When HgSnYb in No. 186 ((0001)-plane biaxial strain: -2%) is calculated with HSE06, the energy relative to the unstrained cell is 9.203 meV/atom and the mean in-plane stress, positive in tension is -2.863 GPa.